Simulation summary

Q: What does r2SCAN give for the (112̄12) surface of SrO (P6₃/mmc) (remark: on (1 1 −2 12), C next to Sr, H to O)?
A: The r2SCAN dissociative adsorption energy of CH₄ (adjacent fragments) is -0.06 eV.